KSb2O4 (#227) / r2SCAN+rVV10 / plasma frequency along the a axis 0.50 eV / b-axis plasma energy ħω_p 0.50 eV / c-axis plasma frequency 0.50 eV / plasma frequency maximized over polarization directions 0.50 eV
NaGeS2 (#166) / r2SCAN+rVV10 / plasma frequency along the a axis 4.05 eV / b-axis plasma energy ħω_p 4.05 eV / c-axis plasma frequency 1.76 eV / plasma frequency maximized over polarization directions 4.05 eV
Sn2As (#164) / r2SCAN+rVV10 / plasma frequency along the a axis 8.31 eV / b-axis plasma energy ħω_p 8.31 eV / c-axis plasma frequency 9.21 eV / plasma frequency maximized over polarization directions 9.21 eV
IrGa2 (Fm-3m) / r2SCAN+rVV10 / plasma frequency along the a axis 7.74 eV / b-axis plasma energy ħω_p 7.74 eV / c-axis plasma frequency 7.74 eV / plasma frequency maximized over polarization directions 7.74 eV